DFT results

KSn2N2 [R-3m, no. 166]
functional: r2SCAN+rVV10
crystallographic density Dx: 5.90 g cm⁻³
cohesive energy per atom: 3.57 eV per atom
density of states at the Fermi level: 0.145 per eV per atom

Cu2In2SnS5 [P1, no. 1]
functional: r2SCAN+rVV10
ΔEf: -0.58 eV per atom

Ti4CN3 [Pm-3m, no. 221]
functional: r²SCAN
crystallographic density Dx: 5.30 g cm⁻³
formation energy with respect to competing phases: 5 meV atom⁻¹
cohesive energy per atom: 6.82 eV per atom
density of states at the Fermi level: 0.36 per eV per atom

(0001)-oriented BaBi2O6 surface [P-31m, no. 162]
functional: r2SCAN+rVV10
surface formation energy: 0.80 J m-2